According to r2SCAN+D3(BJ)+SOC, Sn_Al in Pt2CuAl (space group I4/mmm, tetragonal) (1 in every 8 substituted) (remark: doubtful: it includes the strain energy of another functional's geometry) has a substitution energy of 1.7 eV. At the AM05+U level, BeZn3S4 (space group P-43m, cubic) shows an electron effective mass of 0.47 m₀. At the r2SCAN level, Y2RhSi2 (space group P4/mbm, tetragonal) shows a heat of formation of -1.0 eV atom⁻¹. At the SevenNet-0 (machine-learned potential) level, Ni_Ir (next to 10 Ir and 2 Mo) in MoIr7 (space group Fm-3m, cubic) (1 in every 28 substituted) shows a substitution energy of 0.2 eV.